| Crystal | Symmetry | System | Theory | Remark | Surface energy per unit area [J m-2] |
|---|---|---|---|---|---|
| Mg4Ir6PtAs6 | Im-3m | (211) surface | DFT (r2SCAN) | - | 1.01 |
| K2ZrGe2O7 | C2/c, #15 | (1 0 1) face | r2SCAN+rVV10 | perhaps lowered by a distortion | 1.26 |
| Ga2Se2S | R3m, #160 | (11-20) face | r2SCAN+rVV10 | - | 0.44 |
| LaY7N8 | Fm-3m | (311) surface | DFT (r2SCAN) | - | 1.78 |
| Ca3MoO6 | R3, #146 | (10-14) face | DFT (r2SCAN) | may be polar | 1.11 |
| BeZr4Ta2Br12 | P-1, #2 | (3 -1 0) face | r2SCAN+rVV10 | - | 0.23 |
| MgTaCoOs | F-43m | (110) surface | DFT (r2SCAN) | - | 2.46 |
| Mg2TlSn2As5 | P1, #1 | (0 1 -1) face | DFT (r2SCAN) | perhaps lowered by a distortion | 0.62 |
| Li4RhH5 | I4/m, #87 | (1 1 0) face | DFT (r2SCAN) | - | 0.61 |
| Ti3TaNbC4N | Cm | (010) surface | DFT (r2SCAN) | - | 1.71 |
| Sr4La5In5Ta2O24 | P-1 | (-131) surface | DFT (r2SCAN) | - | 1.07 |
| LaAcCoAlO6 | F-43m, #216 | (1 1 0) face, no spin | DFT (r2SCAN) | may be polar | 3.46 |
| Zr2IrAu2In | Amm2 | (100) surface | DFT (LDA) | - | 1.05 |
| Sc2NiGe6 | Cmce, #64 | (0 0 1) face, no spin | r2SCAN+rVV10 | - | 1.34 |
| Ca4Ga6O12(O2) | Fmm2, #42 | (1 2 0) face | DFT (r2SCAN) | - | 1.34 |
| Na3NbSe4 | Fdd2, #43 | (1 3 1) face | r2SCAN+rVV10 | perhaps lowered by a distortion | 0.35 |